Calculated properties

Q: What does ωB97M-V//r2SCAN+rVV10 give for the reaction Ga* + F* + Sn(acac)2(g) → Ga(acac)* + SnF(acac)(g) at a top Ga atom (originally bonded to 3 F and 2 O) on F-terminated β-Ga2O3(010) (11.6 F/nm²) (in-plane supercell area: 1.37 nm2) (remark: not checked against measurements; the surface is metastable, as it has a lower form)?
A: The reaction energy of the ligand's uptake is -1.27 eV.

Task: estimate the LAK with a full core hole on r2SCAN geometries result for an O atom (of a hydroxyl; neighbours In at 2.10 Å (which has 6 O), In at 2.20 Å (6 O), In at 2.27 Å (6 O); H at 1.037 Å; 1.04 Å from the defect) at interstitial H (charge +1; as a hydroxyl; nearest metals In at 2.5 Å, In at 2.6 Å, In at 2.8 Å, In at 2.9 Å and In at 2.9 Å) in amorphous In-Ga-Zn oxide (In:Ga:Zn = 10:1:1) (1 eV broadening, energy scale calibrated to ZnO's measured peak) (remark: such values missed their lab check; a learned potential made the glass; the structure isn't a minimum in HSE06; includes a lasting rearrangement of the glass).
Answer: onset of the O K-edge absorption (where the cross-section reaches 0.25 Mb) 533.08 eV, centroid of the O K-edge absorption (over 528 to 548 eV) 539.82 eV, peak energy of the O K-edge absorption (1st of 2 peaks) 534.2 eV and peak energy of the O K-edge absorption (2nd of 2 peaks) 540.6 eV

Task: estimate the rev-vdW-DF2//r2SCAN+rVV10 result for CF2 adsorbed on dried amorphous SiO2, with strained, exposed Si and 1.4 free OH per nm² (coverage 0.69 per nm², intact) (remark: the same calculation in r2SCAN+rVV10 missed its lab check; one small patch, and a learned potential made the glass; the surface is metastable, as it has a lower form; at best metastable, as a reacted form is lower in r2SCAN+rVV10).
Answer: adsorption energy (negative if bound) -0.37 eV

Task: estimate the ωB97M-V//ωB97X-D3(BJ) result for the gas-phase dissociative electron attachment e⁻ + PH2(OtBu) → PH(OtBu)⁻ + H (remark: not checked against measurements).
Answer: thermochemical threshold energy at 0 K 2.43 eV

Task: estimate the ωB97M-V//ωB97X-D3(BJ) result for the gas-phase fragmentation CF3CH2I⁺ → CF3CH2⁺ + I with rearrangement of the fragment ion (parent molecule: 1,1,1-trifluoro-2-iodoethane) (remark: not checked against measurements).
Answer: dissociation energy at 0 K 1.38 eV

Task: estimate the r2SCAN+rVV10 result for a free-standing (100) film of 8 cation layers cut from tetragonal (P42/nmc) ZrO2 (indexed on a 3.6 × 3.6 × 5.2 Å cell, with 3 H2O taken up on each face per 37 Å² cell) (remark: this method missed its lab check).
Answer: surface energy (mean of both faces, relative to the crystal and free H2O at 0 K) -0.12 J/m²

Task: estimate the rev-vdW-DF2 result for Al(CH2CHCH2)I2 adsorbed on CoAl(110) exposing both Al and Co atoms (remark: this method missed its lab check on binding energies; an adsorbate has partly split; close to its periodic image, so may depend on the cell's size; some starts fell apart, so it may be short-lived).
Answer: harmonic free energy of adsorption at 10 Pa (200 °C) -2.10 eV, harmonic free energy of adsorption at 10 Pa (300 °C) -1.78 eV and harmonic free energy of adsorption at 10 Pa (400 °C) -1.46 eV

Q: What does ωB97M-V//ωB97X-D3(BJ) give for the gas-phase dissociation SiH2(vinyl)⁻ → SiH(vinyl)⁻ + H (remark: not checked against measurements)?
A: The dissociation energy at 0 K is 3.18 eV.

Task: estimate the r2SCAN+rVV10 result for the reaction Hf-O + NH3 → Hf-NH2 + H-O of one molecule with one Hf-O bond in a-HfSiO4 (at the saddle point, for one site chosen for a low-lying TS (bond length 1.93 Å, attacked Hf neighbors: 6 O, leaving O neighbors: 2 Hf, Hf–O–Hf angle: 144°)) (remark: a learned potential made the glass; other bonds change too; the attacked bond doesn't fully break).
Answer: imaginary wavenumber with the rest of the glass held still 592 cm-1, distance from the attacked Hf to the leaving O 2.04 Å, distance from the attacked Hf to the molecule's N 2.59 Å, distance from the molecule's N to the transferred H 1.36 Å and distance from the leaving O to the transferred H 1.14 Å

Q: What does r2SCAN on HSE06 geometries give for As on Hf's site in monoclinic HfO2 (space group P21/c) (charge -2, spin 1/2, about C1 symmetry, nucleus: O with 3 Hf at 2.05 to 2.15 Å, 2.95 Å from the atom with the most spin) (remark: this charge is never the stable one)?
A: The quadrupole coupling eQVzz/h of ¹⁷O is 0.89 MHz and the net spin on the atom (in its Voronoi cell) is 0.020 electrons.

Q: What does r2SCAN on HSE06 geometries give for a substitutional Cu impurity in cubic carbon (C) (space group Fd-3m) (charge 0, spin 3/2, about Td symmetry, nucleus: C with 3 C at 1.50 Å and 1 Cu at 1.79 Å, 1.79 Å from the atom with the most spin, mean of 4 alike)?
A: The net spin on the atom (in its Voronoi cell) is 0.365 electrons.

Task: estimate the HSE06 on r2SCAN+rVV10 geometries result for 2H-MoSe2 (P63/mmc) with a substitutional Nb_Mo density of 6.7×10²⁰ cm⁻³ (4.17% of the Mo sublattice) (layered bulk, neutral dopants in a periodic supercell, undoped r2SCAN+rVV10 lattice parameters, without SOC) (remark: not checked against measurements).
Answer: number of free holes per dopant 1 and theoretical band gap of the undoped host 1.388 eV

Task: estimate the scalar-relativistic ωB97M-V result for an isolated S⁰–S⁰ atom pair (most stable electronic state found, E = 0 for the dissociated atoms) (remark: not checked against measurements).
Answer: interaction energy (1 Å apart) 69.88 eV, interaction energy (1.1 Å apart) 42.63 eV, interaction energy (1.2 Å apart) 24.25 eV, interaction energy (1.3 Å apart) 12.34 eV, interaction energy (1.4 Å apart) 4.851 eV and interaction energy (1.5 Å apart) 0.285 eV

Q: What does PBEsol on rescaled r2SCAN geometries give for interstitial F in PtAl2 (space group Fm-3m) (under 1 bar each of HF and H2, if no compound forms) (remark: not checked against measurements; a lower, broken-up form of the interstitial isn't counted)?
A: The log10 of the solubility in F atoms per host atom (100 °C) is -20.8, the log10 of the solubility in F atoms per host atom (400 °C) is -13.1 and the log10 of the solubility in F atoms per host atom (800 °C) is -9.5.

Task: estimate the r2SCAN+rVV10 result for free-standing puckered GeS ML with P at one S site (remark: such values missed their lab check).
Answer: transition level above valence band (+1/0) -0.14 eV, transition level below conduction band (+1/0) 2.12 eV, transition level relative to the vacuum level (+1/0) -5.48 eV, transition level above valence band (0/-1) 0.83 eV, transition level below conduction band (0/-1) 1.15 eV and transition level relative to the vacuum level (0/-1) -4.51 eV

Task: estimate the ωB97M-V//ωB97X-D3(BJ) result for gaseous LaBr3 (name: lanthanum tribromide).
Answer: vertical ionization energy 10.49 eV

Task: estimate the B3LYP-D4/C-PCM result for the intermediate in the aqueous cleavage of the Si-O bond of Si(OH)3-OTi(OH)3 (a cluster model of a silicate of Ti) by HF2⁻ (3 further explicit waters, etchant at 1 mol/L, associative path; at this point: adduct).
Answer: Si-O distance (bond to the leaving group) 1.657 Å, Si-F distance (new bond) 1.755 Å and angle between the new bond and the bond to the leaving group 91 degrees

Q: What does r2SCAN on HSE06 geometries give for a vacancy of Si in ZrSiO4 (space group I41/amd) (charge -1, spin 1/2, about C1 symmetry, nucleus: Zr with 8 O at 1.98 to 2.39 Å, 3.21 Å from the atom with the most spin) (remark: the state is in doubt)?
A: The quadrupole coupling eQVzz/h of ⁹¹Zr is 27.4 MHz and the net spin on the atom (in its Voronoi cell) is -0.003 electrons.

Task: estimate the rev-vdW-DF2 result for the reaction Rh(C2H4)2(acac)* → Rh(CH3C(O)CHC(CH2)O)(C2H4)2* + H* on Rh(111) precovered with 23.5 B per nm² (1.57 nm² cell, acac: acetylacetonate) (remark: this method missed its lab check on clean surfaces' barriers; the layer has a lower arrangement that the search missed; the search may have missed a lower arrangement of the layer; it binds differently on the clean surface; the clean surface's cell may differ in width).
Answer: energy of the transition state less that on the clean surface, both relative to the gas 1.21 eV

Q: What does rev-vdW-DF2 give for the H-transfer step from adsorbed Mo(CH2CHCHCH2) to the Mo(110) surface, Mo(CH2CHCHCH2)* → Mo(CH2CHCCH2)* + H* (remark: this method missed its lab check)?
A: The activation barrier from the adsorbed reactant is 0.90 eV.

Task: estimate the rev-vdW-DF2//r2SCAN+rVV10 result for the reaction Sn* + Hhfac(g) → Sn(hfac)* + H* (on O) at a top Sn atom (originally bonded to 5 O) on pristine rutile SnO2(110) (in-plane supercell area: 1.29 nm2) (remark: not checked against measurements; sensitive to the slab's thickness).
Answer: reaction energy of the ligand's uptake -2.51 eV

Task: estimate the r2SCAN result for Ru substituting for La in A-type lanthana (remark: the spin is unsure).
Answer: unpaired electrons (charge +5) 2, unpaired electrons (charge +3) 2, unpaired electrons (charge +2) 3, unpaired electrons (charge 0) 3, unpaired electrons (charge -1) 2 and unpaired electrons (charge -2) 1

Q: What does r2SCAN+rVV10 give for a surface O atom (bonded to H and Si, and to Hf of the adsorbate; level with the adsorbate-free surface's top heavy atom; one of 2 alike) beside intact adsorbed HfCl4 on Si(100)-(2×1):H,OH with one of each on every dimer and all OH along the same edge of the row (adsorbed at an areal density of 0.85/nm²)?
A: The bond length O-H is 0.97 Å, the bond length O-Si is 1.71 Å and the bond length O-Hf (to the adsorbate) is 2.37 Å.

Task: estimate the harmonic transition-state theory on r2SCAN+rVV10//rev-vdW-DF2 result for the reaction CH3CH* → CH2CH* + H* on Ir(111) (remark: the same calculation in rev-vdW-DF2 missed its lab check on barriers).
Answer: log10 of the forward rate constant in s⁻¹ (200 °C) 10.7, log10 of the forward rate constant in s⁻¹ (300 °C) 11.1, log10 of the forward rate constant in s⁻¹ (400 °C) 11.4 and log10 of the backward rate constant in s⁻¹ (300 °C, per site at unit coverages) 7.3

Q: What does r2SCAN+rVV10 give for an Si2N• center near the Si3N4/Si(001) interface (1.6 Å into the amorphous Si3N4 from interface 1, total charge 0, reaction: N-H + H′2 → N-H′ + HH′) (remark: one path at one site in one model; more than one step, with one saddle converged; not checked against measurements)?
A: The forward barrier is 2.22 eV and the reverse barrier is 2.22 eV.

Q: What does B2GP-PLYP-D3(BJ)//ωB97X-D3(BJ) give for dissociative electron ionisation of an isolated SeH(SiH3) molecule into SeH⁺, neutral SiH3 and 2 outgoing electrons (remark: not checked against measurements)?
A: The thermochemical threshold energy at 0 K is 12.90 eV.

Q: What does HSE06 give for Zn-Sn co-doped wurtzite AlN with 4.17% Zn and 4.17% Sn on the cation sites (no applied stress, one SQS realization with cell contents Al44Zn2Sn2N48)?
A: The longitudinal sound speed along c at open circuit is 10.46 km/s.

Q: What does LDA on r2SCAN+rVV10 geometries give for a freestanding (001)-oriented Hf0.5Zr0.5O2 thin film 6 cation layers thick, cut from the ferroelectric orthorhombic Pca2_1 phase (slab with 2 H2O taken up per side in a 26 Å² cell, c as the polar axis, Hf planes alternating with Zr planes, positive/negative faces defined as cut) (remark: not checked against measurements; the film left that phase as it relaxed, and what it became depends on the search)?
A: The excess energy per surface area (mean of both faces, relative to the crystal and free H2O at 0 K) is -0.722 J/m² and the energy relative to the bulk monoclinic (P21/c) phase and free H2O at 0 K is -154.7 meV per cation.

Q: What does B2GP-PLYP-D3(BJ)//ωB97X-D3(BJ) give for the gas-phase EI fragmentation ZnH(OH) + e⁻ → [Zn(OH)]⁺ + H + 2e⁻ (remark: not checked against measurements)?
A: The thermochemical threshold energy at 0 K is 12.02 eV.

Q: What does PBEsol Born charges give for the cell's unreacted O-H bonds (18, held in place) around the step O-H* + SiH2Cl2 → O-SiH2Cl* + HCl on OH-terminated α-Al2O3(0001) with 15.3 bridging OH nm⁻² (slab model with a cell area of 1.4 nm²) (remark: not checked against measurements; the product may have lower forms; rough, from few k-points)?
A: The summed infrared intensity of their stretches (after the step, field normal to the surface) is 105 km/mol.

Q: What does HSE06 on r2SCAN+rVV10 geometries give for sphalerite-structure AlN substituted with oxygen on 12.5% of the anion sites and compensating metal vacancies on 4.17% of the cation sites (Al46N42O6 cell at its equilibrium lattice parameters) (remark: not checked against measurements)?
A: The highest filled level relative to the wurtzite phase's (aligned at the anions) is 0.09 eV and the lowest empty level relative to the wurtzite phase's (aligned at the anions) is -0.94 eV.

Q: What does ωB97M-V//ωB97X-D3(BJ) give for the gas-phase bond fission of YH2(NH2) yielding YH(NH2) + H (remark: not checked against measurements)?
A: The bond dissociation energy at 0 K is 3.15 eV.